## cubic Rb2KAsF6 (space group Fm-3m, no. 225)
mBJ results
remark: doubtful
m_e*: 2.09 mₑ